Calculated properties

* NiCl2 [P-3m1]: rev-vdW-DF2 (remark: without LO-TO splitting) top optical phonon 261 cm⁻¹
* MoZrN<sub>2</sub> [P-3m1]: DFT-PBE energy of formation -0.84 eV per atom
* Sb<sub>2</sub>Te<sub>3</sub> [Pnma]: SevenNet-l3i5 (machine-learned potential) (remark: doubtful: it includes the strain energy of another functional's geometry) energy of formation -0.09 eV per atom [lab value: Sb2Te3 (trigonal, R-3m): formation enthalpy -57 kJ/mol, or -0.118 eV/atom]
* Al<sub>2</sub>GaInNi<sub>4</sub> [Pmmm]: DFT-PBEsol density of states within about 0.2 eV of the Fermi level 0.431 states/eV per atom